monoclinic C$_{11}$H$_{11}$ClFeSi in Cc by r2SCAN+rVV10 shifted to the HSE06 gap → threshold energy for direct absorption of 1 per micrometer 5.04 eV, calculated absorption edge offset above E$_g$ 0.01 eV, threshold energy for direct absorption of 10 per micrometer 5.17 eV, direct-transition absorption coefficient α(589 nm) 0.00 per μm, ideal solar cell efficiency for a 0.5 μm thick absorber with direct absorption only 0.0 %
orthorhombic GeVO$_4$ in Cmmm by r2SCAN+U shifted to the HSE06 gap → threshold energy for direct absorption of 1 per micrometer 3.00 eV, calculated absorption edge offset above E$_g$ 0.03 eV, threshold energy for direct absorption of 10 per micrometer 3.06 eV, direct-transition absorption coefficient α(589 nm) 0.00 per μm, ideal solar cell efficiency for a 0.5 μm thick absorber with direct absorption only 4.2 %